Calculated properties

| Compound | Space group | System | Theory | Remark | Result |
|---|---|---|---|---|---|
| Ag4In4Te3Se5 | P1 | - | DFT-PBEsol | - | atomic volume 29.4 Å^3/atom |
| TiCoGeSi | Pmn21 | (100) surface, 3.8 Å film | DFT-PBEsol | - | computed band gap 0.00 eV |
| MoCo2Cu | I4/mmm | - | SevenNet-l3i5 (machine-learned potential) | - | elastic constant C44 110.7 GPa; ν_H 0.354; polycrystalline longitudinal sound velocity 6.139 km/s; aggregate shear-wave velocity V_S 2.915 km/s; Debye temperature Θ_D from the average sound velocity 424.7 K |
| TaCu2Al | P4mm | neutral antisite Al on the Ta sublattice, cell size N_atoms = 32 | HISS | - | DOS within ~0.4 eV of E_F 0.306 states/eV per atom |
| AlB2-type TiB2 | P6/mmm | Br substituting for B, 1 in 16 | WC | doubtful: it includes the strain energy of another functional's geometry | ΔE_sub 9.74 eV |
| Cs2IrClBr5 | I4mm | - | optB86b-vdW | - | DOS within ~0.4 eV of E_F 0.696 states/eV per atom; spin polarisation near the Fermi level -31.15 %; highest spin magnetic moment among all atomic sites 0.633 μB |
| Ti3VGeSi7 | P2 | neutral Si vacancy (site 6 of 7), cell size N_atoms = 36 | DFT-PBEsol | - | DOS within ~0.4 eV of E_F 0.434 states/eV per atom |
| CuIn2PSe2 | I-4m2 | - | MS0 | doubtful: the gap is so narrow that the bands may be crossed or inverted | computed band gap 0.04 eV |
| CaIn2Ga2 | I4/mmm | (100) slab, film thickness 4.6 Å | DFT-HSE06 | - | work function Φ 4.08 eV |
| Mo2Zn | P-3m1 | (10-10) slab, film thickness 11.5 Å | r2SCAN+D3(BJ) | - | work function Φ 3.86 eV |
| K2SrZn2Se2S2 | Cm | - | DFT-PBEsol | - | formation energy -1.21 eV per atom |
| MnBiS2Br | C2/m | - | DFT-HSE06 | not the ground state | computed widest band gap in the vicinity of the Fermi level 2.150 eV; computed energy separation between the highest filled and lowest empty states 2.150 eV; highest spin magnetic moment among all atomic sites 4.606 μB |
| Pd2Zn5 | - | (100) film, about 13 Å thick, with lithium in place of the outermost zinc | DFT-PBEsol | - | work function Φ 3.59 eV |
| LaIrSbO6 | P312 | (11-20) surface, 10.6 Å film | HSEsol | - | computed band gap 0.36 eV |
| Sr2TeI2 | P-3m1 | Te-site Se, substitution level 1/7 | HSE06+D3(BJ) | - | computed widest band gap in the vicinity of the Fermi level 3.562 eV; computed energy separation between the highest filled and lowest empty states 3.562 eV |
| MgTi4O8 | I-4m2 | neutral antisite Mg on the Ti sublattice, cell size N_atoms = 26 | vdW-DF2 | - | DOS within ~0.4 eV of E_F 0.300 states/eV per atom |
| PuH3 | P-3m1 | Pu-site Sc, substitution level 1/12 | DFT-r2SCAN | - | DOS within ~0.4 eV of E_F 0.254 states/eV per atom; spin polarisation near the Fermi level 9.07 %; total spin magnetic moment of the cell 4.996 μB; highest spin magnetic moment among all atomic sites 4.905 μB |
| In3Bi3Se7S | R3m | - | DFT-r2SCAN | - | formation energy -0.47 eV per atom |
| IrRh4 | - | (110) film, thickness ≈ 8 Å, indexed as {210} in the underlying cubic cell, Cu substituted for the outermost Rh | DFT-PBEsol | - | work function Φ 4.77 eV |
| HfNbMo2N4 | P3m1 | neutral antisite Nb on the Hf sublattice, relative to the pure elements, supercell of 32 atoms | PET-OMat-S (machine-learned potential) | - | energy of formation 1.24 eV |
| BeCd2HgTe4 | I-42m | - | PBEsol+D3(BJ) | - | average electron effective mass 0.06 m0 |
| CrMo5Ge2 | P-4m2 | - | DFT-PBEsol | - | formation energy -0.17 eV per atom |
| PbVAsO6 | P312 | (11-20) slab, film thickness 7.5 Å | DFT-PBEsol | - | surface formation energy 0.50 J/m² |
| TiSnSe4 | P-1 | Sn-site Hf, substitution level 1/4 | r2SCAN+D3(BJ) | - | ΔE_sub -3.45 eV |
| Ga4Al3AsSb6 | Cm | Ga-site Zn (site 3 of 4), substitution level 1/12 | SOGGA | doubtful: it includes the strain energy of another functional's geometry | ΔE_sub 0.47 eV |
| La2ScTiO6 | P21/c | (010) surface, 8.5 Å film | DFT-PBEsol | - | net spin moment 0.10 μB/atom |
| BiSb5Se2Te7 | P3m1 | neutral Sb vacancy (site 5 of 5), cell size N_atoms = 45 | HSE06+D3(BJ) | - | computed energy separation between the highest filled and lowest empty states 0.000 eV |
| AgInTiS3 | Cmcm | - | DFT-HSE06 | - | computed E_g^dir 0.402 eV; harmonic average of the effective mass of holes over crystal directions 0.183 m0 |
| V2TaNbO8 | Immm | (001) slab, film thickness 10.0 Å | DFT-PBEsol | - | work function Φ 4.76 eV |
| BaSrPtO3 | C2/m | O-site Se (site 2 of 3), substitution level 1/18 | SevenNet-l3i5 (machine-learned potential) | - | ΔE_sub 2.51 eV |
| Cs2PtH4 | P4_2/mnm | - | DFT-HSE06 | - | computed E_g^dir 4.391 eV |
| MgSnCoF6 | P312 | - | DFT-PBEsol | - | harmonic average of the effective mass of holes over crystal directions 4.115 m0; G_H 24.99 GPa; polycrystalline Young's modulus (Hill) 67.52 GPa; elastic constant C11 116.1 GPa; elastic constant C12 66.84 GPa; elastic constant C13 60.99 GPa |